DFT results

Q: What does r2SCAN+rVV10 give for an Ir_Ru center in Al5Ni2CoRu2 (space group P4/mmm) (1-in-8 replacement)?
A: The density of states within about 0.4 eV of the Fermi level is 0.391 states/eV per atom, the spin polarisation near the Fermi level is 7.95 %, the net spin moment of the cell is 2.081 μB and the largest spin moment on one atom is 0.732 μB.

Q: What does vdW-DF-C09 give for a Nb_Hf center in Hf2S (space group P63/mmc) (1-in-16 replacement)?
A: The density of states within about 0.4 eV of the Fermi level is 0.537 states/eV per atom.